Calculated properties

According to r2SCAN+rVV10, a lone Ru atom adsorbed on Cu(100) with both in-plane lattice constants expanded by 3% (remark: this method missed its lab check on metal adatoms; the adatom is metastable, as it's lower once it enters or rearranges the surface) has an adatom binding energy relative to the free atom (negative = bound) of -3.951 eV.
At the RPBE level, a single ruthenium adatom on Mo(110) whose surface layer is a quarter Ta (remark: the same calculation in r2SCAN+rVV10 missed its lab check on metal adatoms; the added element's arrangement is assumed) shows an adatom binding energy relative to the free atom (negative = bound) of -5.781 eV.
According to GGA-PBEsol, a single molybdenum adatom on Ru(0001) whose surface layer is a quarter W (remark: the same calculation in r2SCAN+rVV10 missed its lab check on metal adatoms; the added element's arrangement is assumed) has an adatom binding energy relative to the free atom (negative = bound) of -6.264 eV.
At the RPBE level, a single Cu adatom on a (1×1) Cu monolayer on Rh(111) (remark: the same calculation in r2SCAN+rVV10 missed its lab check on metal adatoms; the added element's arrangement is assumed) shows an adatom binding energy relative to the free atom (negative = bound) of -2.471 eV.
According to r2SCAN+rVV10, a single molybdenum adatom on Ta(110) whose surface layer is a quarter Zn (remark: this method missed its lab check on metal adatoms; the added element's arrangement is assumed) has an adatom binding energy relative to the free atom (negative = bound) of -4.765 eV.
According to RPBE, a tantalum adatom on tungsten (110) (remark: the same calculation in r2SCAN+rVV10 missed its lab check on metal adatoms) has an adatom binding energy relative to the free atom (negative = bound) of -6.774 eV.
According to GGA-PBEsol, a copper adatom on aluminum (100) (remark: the same calculation in r2SCAN+rVV10 missed its lab check on metal adatoms) has an adatom binding energy relative to the free atom (negative = bound) of -4.006 eV.
According to RPBE, an isolated Ru adatom on Ir(111) under 1.5% biaxial compressive strain (remark: the same calculation in r2SCAN+rVV10 missed its lab check on metal adatoms) has an adatom binding energy relative to the free atom (negative = bound) of -4.182 eV.
At the r2SCAN+rVV10 level, a boron adatom on cobalt (0001) (remark: not checked against measurements) shows an adatom binding energy relative to the free atom (negative = bound) of -5.482 eV.
According to RPBE, a single Rh adatom on bare C54-TiSi2(001) (remark: the same calculation in r2SCAN+rVV10 missed its lab check on metal adatoms; a lower site may have been missed; the adatom is metastable, as it's lower once it enters or rearranges the surface; the thin slab distorts; the surface is metastable, as it has a lower form) has an adatom binding energy relative to the free atom (negative = bound) of -5.737 eV.
At the r2SCAN+rVV10 level, a single chromium adatom on the hydrogen-terminated (111) surface of silicon (one hydrogen atom per top-layer atom) (remark: this method missed its lab check on metal adatoms; may depend on the cell and k-mesh) shows an adatom binding energy relative to the free atom (negative = bound) of -0.991 eV.